Calculated properties

amorphous HfO2, reaction Hf-O + H2O → Hf-OH + H-O of one molecule with one Hf-O bond, at one 2.48 Å bond picked as typical, with the attacked Hf bonded to 7 O, and the leaving O to 3 Hf at angles of 96° and 138° to the bond
functional: r2SCAN+rVV10
remark: barely checked against measurements; a learned potential made the glass; other bonds change too; probably about 0.2 eV too low, to judge by coupled cluster on molecules; the search is unsure in glasses with a metal; includes a lasting rearrangement of the glass
ΔE‡ (relative to the separated gas molecule and glass): 2.74 eV

amorphous Al2O3 with 7.2 OH per nm², reaction O-H* + Mo(MeCp)(CO)2(NO) → O-Mo(CO)2(NO)* + MeCpH (Mo(MeCp)(CO)2(NO) = dicarbonyl(methylcyclopentadienyl)(nitrosyl)molybdenum) at a full inhibitor layer of bis(dimethylamino)dimethylsilane (bound by SiMe2(NMe2)2 + H* → SiC4H12N* + C2H7N; 1.8 per nm²), less one molecule per cell,, 1.11 nm² cell
functional: HSE06-D3(BJ)//r2SCAN+rVV10
remark: not checked against measurements; one patch of a glass that a learned potential made; the slab has a lower form
transition-state energy relative to the separated reactants: 0.48 eV
energy barrier with respect to the adsorbed state: 1.57 eV
change in transition-state energy on inhibition, inhibited minus uninhibited, most favourable site on each surface: 0.27 eV
adsorbed-product state energy with respect to the isolated reactants: 0.19 eV
E(separated products) − E(separated reactants): 0.72 eV

clean ruthenium (0001) surface, reaction RuO4 → RuO3* + O* at a full inhibitor layer of trichloro(propyl)silane (bound by Si(nPr)Cl3 → SiC3H7Cl* + 2 Cl*; 1.3 per nm²), less one molecule per cell,, 1.57 nm² cell
functional: r2SCAN+rVV10
remark: not checked against measurements; from a constrained structure, not a true saddle
transition-state energy relative to the separated reactants: -5.42 eV
change in transition-state energy on inhibition, inhibited minus uninhibited, most favourable site on each surface: -0.16 eV

TiN(100) (clean surface), reaction Mo(PhEt)2 → Mo(PhEt)* + PhEt* (Mo(PhEt)2 = bis(ethylbenzene)molybdenum) at a full inhibitor layer of trimethoxy(propyl)silane (bound by Si(nPr)(OMe)3 → SiC5H13O2* + CH3O*; 1.7 per nm²), 1.78 nm² cell
functional: r2SCAN+rVV10
remark: not checked against measurements; from a constrained structure, not a true saddle
transition-state energy relative to the separated reactants: 4.16 eV
energy barrier with respect to the adsorbed state: 4.80 eV
change in transition-state energy on inhibition, inhibited minus uninhibited, most favourable site on each surface: 4.19 eV

amorphous WO3 with 4.1 OH per nm² (a model of tungsten's native oxide), reaction O-H* + MoCl5 → O-MoCl4* + HCl at a full inhibitor layer of butanethiol (bound by BuSH + OH* → C4H9S* + H2O; 4.1 per nm²), less one molecule per cell,, 1.46 nm² cell
functional: rev-vdW-DF2//r2SCAN+rVV10
remark: not checked against measurements; from a constrained structure, not a true saddle; one patch of a glass that a learned potential made; the constraint may raise the top; the true top may be higher
transition-state energy relative to the separated reactants: 0.67 eV
energy barrier with respect to the adsorbed state: 1.88 eV
change in transition-state energy on inhibition, inhibited minus uninhibited, most favourable site on each surface: 0.77 eV

methyl-terminated amorphous SiO2 with residual OH (2.8 Si-CH3 and 1.4 OH per nm²), a model of SiOCH, reaction O-H* + Ru(cymene)(chd) → O-Ru(chd)(cymene·H)* (Ru(cymene)(chd) = (1,3-cyclohexadiene)(p-cymene)ruthenium) at a full inhibitor layer of bis(dimethylamino)dimethylsilane (bound by SiMe2(NMe2)2 + H* → SiC4H12N* + C2H7N; 0.7 per nm²), 1.45 nm² cell
functional: rev-vdW-DF2//r2SCAN+rVV10
remark: not checked against measurements; an unconfirmed saddle; one patch of a glass that a learned potential made; the slab may have a lower form
transition-state energy relative to the separated reactants: 1.11 eV
energy barrier with respect to the adsorbed state: 1.87 eV
change in transition-state energy on inhibition, inhibited minus uninhibited, most favourable site on each surface: 0.34 eV

a-Si3N4 surface bearing 4.3 NH2 groups and 4.3 NH groups per nm², reaction [C4H10O3Si]H* + Hf(NMe2)4 → [C4H10O3Si]Hf(NMe2)3* + HNMe2 (Hf(NMe2)4 = tetrakis(dimethylamido)hafnium) at a full inhibitor layer of butyltrihydroxysilane (bound by Si(nBu)(OH)3 + NH2* → SiC4H11O3* + NH3; 3.4 per nm²), 1.16 nm² cell
functional: HSE06-D3(BJ)//r2SCAN+rVV10
remark: not checked against measurements; its edge-sharing tetrahedra may be unusually reactive; one patch of a glass that a learned potential made; the slab has a lower form
transition-state energy relative to the separated reactants: -0.07 eV
energy barrier with respect to the adsorbed state: 0.71 eV
adsorbed-product state energy with respect to the isolated reactants: -1.02 eV
E(separated products) − E(separated reactants): -0.95 eV

clean tungsten (110) surface, reaction HfCl4 → HfCl3* + Cl* at a full inhibitor layer of 1,2-ethanedithiol (bound by ethanedithiol → C2H4* + 2 S* + H2; 2.0 per nm²), 1.48 nm² cell
functional: optB88-vdW//r2SCAN+rVV10
remark: not checked against measurements; an unconfirmed saddle; the inhibitors move aside, over an unknown barrier
transition-state energy relative to the separated reactants: -0.83 eV
energy barrier with respect to the adsorbed state: 0.22 eV
change in transition-state energy on inhibition, inhibited minus uninhibited, most favourable site on each surface: 1.62 eV